DFT results

With MACE-MPA-0 (machine-learned potential), we obtain for trigonal Ti2AgCu3 (space group P3m1) an E_f of 0.11 eV atom⁻¹.

Calculations on double perovskite Sr2InNbO6 (space group P2_1/c) with PBEsol yield an E_f of -2.70 eV atom⁻¹.

Calculations on hexagonal Mg2PdGa3 (space group P6_3/mmc) with HSE06 (remark: doubtful: it includes the strain energy of another functional's geometry) yield an E_f of -0.43 eV atom⁻¹.

With rMS-RPBEl, we obtain for orthorhombic CuPdBiSe3 (space group P2_12_12_1) (remark: doubtful: it includes the strain energy of another functional's geometry) an E_f of -0.22 eV atom⁻¹.

With HSE06, we obtain for orthorhombic NbW3Mo8 (space group Cmmm) an E_f of -0.03 eV atom⁻¹.

With PET-OMAD-S (machine-learned potential), we obtain for tetragonal Hf5N4 (space group I4/m) an E_f of -1.77 eV atom⁻¹.

With HSE06, we obtain for FeBi2 (space group I4/mcm) (remark: doubtful: it includes the strain energy of another functional's geometry) an E_f of 0.26 eV atom⁻¹.

Calculations on monoclinic BaCaAuO2Cl (space group P2/m) with PBEsol yield an E_f of -2.12 eV atom⁻¹.

Calculations on orthorhombic Ni4GeSi3 (space group Pmn2_1) with LDA (remark: doubtful: it includes the strain energy of another functional's geometry) yield an E_f of -0.47 eV atom⁻¹.

Calculations on tetragonal CaCo2SiGe (space group I4mm) with PET-OMat-S (machine-learned potential) yield an E_f of -0.54 eV atom⁻¹.

With HSE06, we obtain for monoclinic Fe2Ir2Rh2Pt3 (space group Cm) (remark: not the ground state; doubtful) an E_f of -0.21 eV atom⁻¹.

Calculations on orthorhombic W2TiHf2N5 (space group Imm2) with r²SCAN yield an E_f of -1.17 eV atom⁻¹.

Calculations on monoclinic Cs4RhO4 (space group C2/m) with HSE06 yield an E_f of -1.13 eV atom⁻¹.

With HSE06, we obtain for monoclinic Ba2Ir2BGe2 (space group C2/m) (remark: doubtful: it includes the strain energy of another functional's geometry) an E_f of -0.69 eV atom⁻¹.

Calculations on orthorhombic SnHg3Se4 (space group Pmn2_1) with r2SCAN+D3(BJ)+SOC (remark: doubtful: it includes the strain energy of another functional's geometry) yield an E_f of -0.20 eV atom⁻¹.

Calculations on orthorhombic PtGeSe (space group Pca2_1) with LDA (remark: doubtful: it includes the strain energy of another functional's geometry) yield an E_f of -0.55 eV atom⁻¹.